formula & symmetry & method & result \\
\hline
InBiSbTe & P-1 & PBEsol & calculated density 7.786 g/cc; mean nearest-neighbour (NN) spacing 2.958 Å; lattice parameter along the a axis 4.350 Å; lattice parameter b 7.024 Å; c-axis lattice parameter 9.068 Å; mean separation ⟨d⟩ between antimony and its 6 closest neighbors 3.115 Å \\
Li2CdSiSe2Te2 & C2 & r2SCAN & ΔH$_{f}$ -0.8 eV atom⁻¹ \\
tetragonal NbScSn & P4/nmm & HSE06 & lowest zone-centre optic mode frequency (negative when imaginary) 82.47 cm⁻¹ \\
trigonal Ge$_{2}$LaNi$_{2}$Zr & P$\bar{3}$m1 & r2SCAN & out-of-plane (c-axis) ρλ product 17.77 10⁻¹⁶ Ω m² \\